First-principles data

a learned potential, on a structure that the potential relaxed and DFT didn't predicts that orthorhombic Pt₂Cs₃Ge₂Cl (space group Cmcm, orthorhombic) has a volume by a learned potential, on a structure that it relaxed and DFT didn't of 34.65 Å³ per atom, a formation energy by a learned potential, on a structure that it relaxed and DFT didn't of -0.776 eV per atom and an energy above rivals by a learned potential, on a structure that it relaxed and DFT didn't of 45 meV per atom.